1. Fe$_2$InTaO$_6$ [R3]: r2SCAN meta-GGA (remark: doubtful: the run may have ended in a false, metastable or unconverged electronic or spin state) computed electronic band gap 0.00 eV
2. CaSn2Bi2 [R-3m], -1% biaxial strain in the (10-10) plane: HSE06 hybrid DFT computed electronic band gap 0.00 eV
3. WMo2S4Te2 [P3m1]: DFT-LDA computed electronic band gap 0.00 eV
4. Co2NiAl3 [P4/mmm]: r2SCAN meta-GGA computed electronic band gap 0.00 eV